iridium dioxide (#136), Li solute, element-rich limits at μ_i = μ_i(pure element) or where a vacancy formation energy reaches zero, other compounds neglected | RPBE on r2SCAN geometries (remark: the same calculation in r2SCAN missed its lab check; this route is in doubt) | equilibrium activation energy of diffusion by Ir vacancies, from its most stable site (Ir-rich): 5.94 eV | equilibrium activation energy of diffusion by Ir vacancies, from its most stable site (O-rich): 4.11 eV